{"compound": "CdCl6Cs2Sr", "space_group": "Fm-3m, #225", "method": "HSE", "ν_H": 0.310, "polycrystalline longitudinal sound velocity [km s⁻¹]": 3.502, "shear sound speed (polycrystalline) [km s⁻¹]": 1.837, "Debye characteristic temperature from elastic data [K]": 190.8}
{"compound": "CdCl3Li", "space_group": "Pm-3m, #221", "method": "GGA-PBEsol", "ν_H": 0.356, "polycrystalline longitudinal sound velocity [km s⁻¹]": 4.290, "shear sound speed (polycrystalline) [km s⁻¹]": 2.029, "Debye characteristic temperature from elastic data [K]": 227.1}
{"compound": "Ba3InO", "space_group": "Pm-3m", "method": "LDA+U", "ν_H": 0.303, "polycrystalline longitudinal sound velocity [km s⁻¹]": 3.338, "shear sound speed (polycrystalline) [km s⁻¹]": 1.775, "Debye characteristic temperature from elastic data [K]": 188.9}
{"compound": "GaLaSnY", "space_group": "Amm2, #38", "method": "GGA-PBEsol", "ν_H": 0.255, "polycrystalline longitudinal sound velocity [km s⁻¹]": 4.251, "shear sound speed (polycrystalline) [km s⁻¹]": 2.438, "Debye characteristic temperature from elastic data [K]": 268.7}
{"compound": "beta-plumbous fluoride", "method": "r²SCAN", "ν_H": 0.356, "polycrystalline longitudinal sound velocity [km s⁻¹]": 3.769, "shear sound speed (polycrystalline) [km s⁻¹]": 1.780, "Debye characteristic temperature from elastic data [K]": 230.7, "experimental value": "Poisson's ratio = 0.33 (β), longitudinal speed of sound = 3.431 km/s (fluorite, 300 K, Hill average of single-crystal elastic constants, ultrasonic pulse), transverse speed of sound = 1.7 km/s (fluorite, single crystal, 298 K, Hill average of single-crystal constants, resonance), Debye temperature = 225 K (cubic, single crystal)"}
{"compound": "HfIrRhNi", "space_group": "Pmmm", "method": "GGA-PBEsol", "ν_H": 0.287, "polycrystalline longitudinal sound velocity [km s⁻¹]": 5.148, "shear sound speed (polycrystalline) [km s⁻¹]": 2.812, "Debye characteristic temperature from elastic data [K]": 385.5}
{"compound": "RhSiV6", "space_group": "Pm-3, #200", "method": "r²SCAN", "ν_H": 0.294, "polycrystalline longitudinal sound velocity [km s⁻¹]": 7.217, "shear sound speed (polycrystalline) [km s⁻¹]": 3.898, "Debye characteristic temperature from elastic data [K]": 549.0}
{"compound": "BN3Ti4", "space_group": "Pm-3m, #221", "method": "GGA-PBEsol", "ν_H": 0.218, "polycrystalline longitudinal sound velocity [km s⁻¹]": 9.939, "shear sound speed (polycrystalline) [km s⁻¹]": 5.967, "Debye characteristic temperature from elastic data [K]": 922.5}
{"compound": "NbNi", "space_group": "P21/m, #11", "method": "GGA-PBEsol", "ν_H": 0.347, "polycrystalline longitudinal sound velocity [km s⁻¹]": 5.785, "shear sound speed (polycrystalline) [km s⁻¹]": 2.798, "Debye characteristic temperature from elastic data [K]": 390.1}
{"compound": "C15 Co2Zr", "space_group": "Fd-3m, #227", "method": "GGA-PBEsol", "ν_H": 0.297, "polycrystalline longitudinal sound velocity [km s⁻¹]": 6.171, "shear sound speed (polycrystalline) [km s⁻¹]": 3.314, "Debye characteristic temperature from elastic data [K]": 467.4, "experimental value": "Debye temperature = 420 K (from elastic constants)"}
{"compound": "strontium hexafluoroplumbate(IV)", "space_group": "Fm-3m, #225", "method": "GGA-PBEsol", "ν_H": 0.335}
{"compound": "InLa2Si", "space_group": "Amm2, #38", "method": "GGA-PBEsol", "ν_H": 0.297, "polycrystalline longitudinal sound velocity [km s⁻¹]": 3.933, "shear sound speed (polycrystalline) [km s⁻¹]": 2.113, "Debye characteristic temperature from elastic data [K]": 230.9}
{"compound": "CSnTi3", "space_group": "Pm-3m, #221", "method": "r²SCAN", "ν_H": 0.436, "polycrystalline longitudinal sound velocity [km s⁻¹]": 5.574, "shear sound speed (polycrystalline) [km s⁻¹]": 1.873, "Debye characteristic temperature from elastic data [K]": 256.2}
{"compound": "cubic perovskite BaNbO3", "space_group": "Pm-3m, #221", "method": "GGA-PBEsol", "ν_H": 0.280, "polycrystalline longitudinal sound velocity [km s⁻¹]": 6.817, "shear sound speed (polycrystalline) [km s⁻¹]": 3.767, "Debye characteristic temperature from elastic data [K]": 523.8}
{"compound": "W3Ru", "space_group": "Pm-3n", "method": "r²SCAN", "ν_H": 0.310, "polycrystalline longitudinal sound velocity [km s⁻¹]": 5.401, "shear sound speed (polycrystalline) [km s⁻¹]": 2.836, "Debye characteristic temperature from elastic data [K]": 378.6}
{"compound": "ordered Mg1.75Zn0.25Sn", "space_group": "P-43m, #215", "method": "PBEsol+D3(BJ)", "ν_H": 0.308, "polycrystalline longitudinal sound velocity [km s⁻¹]": 4.390, "shear sound speed (polycrystalline) [km s⁻¹]": 2.313, "Debye characteristic temperature from elastic data [K]": 266.5}
{"compound": "MgS2", "space_group": "Pa-3, #205", "method": "GGA-PBEsol", "ν_H": 0.256, "polycrystalline longitudinal sound velocity [km s⁻¹]": 6.654, "shear sound speed (polycrystalline) [km s⁻¹]": 3.811, "Debye characteristic temperature from elastic data [K]": 475.7}
{"compound": "InOSc3", "space_group": "Pm-3m, #221", "method": "GGA-PBEsol", "ν_H": 0.233, "polycrystalline longitudinal sound velocity [km s⁻¹]": 6.229, "shear sound speed (polycrystalline) [km s⁻¹]": 3.677, "Debye characteristic temperature from elastic data [K]": 472.1}
{"compound": "IrPtRuTi", "space_group": "Pmmm, #47", "method": "GGA-PBEsol", "ν_H": 0.255, "polycrystalline longitudinal sound velocity [km s⁻¹]": 5.768, "shear sound speed (polycrystalline) [km s⁻¹]": 3.307, "Debye characteristic temperature from elastic data [K]": 452.3}
{"compound": "AlCu2Ta", "space_group": "Fm-3m, #225", "method": "vdW-DF3-opt2", "ν_H": 0.383, "polycrystalline longitudinal sound velocity [km s⁻¹]": 4.772, "shear sound speed (polycrystalline) [km s⁻¹]": 2.076, "Debye characteristic temperature from elastic data [K]": 290.5}
{"compound": "AlBr6La", "space_group": "Fm-3m, #225", "method": "AM05", "ν_H": 0.317, "polycrystalline longitudinal sound velocity [km s⁻¹]": 3.832, "shear sound speed (polycrystalline) [km s⁻¹]": 1.983, "Debye characteristic temperature from elastic data [K]": 194.2}
{"compound": "Pt4SnZr", "space_group": "F-43m, #216", "method": "LDA", "ν_H": 0.355, "polycrystalline longitudinal sound velocity [km s⁻¹]": 4.488, "shear sound speed (polycrystalline) [km s⁻¹]": 2.125, "Debye characteristic temperature from elastic data [K]": 276.8}
{"compound": "Ba2O6ScZr", "space_group": "Fm-3m, #225", "method": "GGA-PBEsol", "ν_H": 0.269, "polycrystalline longitudinal sound velocity [km s⁻¹]": 6.490, "shear sound speed (polycrystalline) [km s⁻¹]": 3.648, "Debye characteristic temperature from elastic data [K]": 495.5}
{"compound": "Mg2NSc6", "space_group": "Fm-3m, #225", "method": "LDA", "ν_H": 0.250, "polycrystalline longitudinal sound velocity [km s⁻¹]": 6.377, "shear sound speed (polycrystalline) [km s⁻¹]": 3.681, "Debye characteristic temperature from elastic data [K]": 450.1}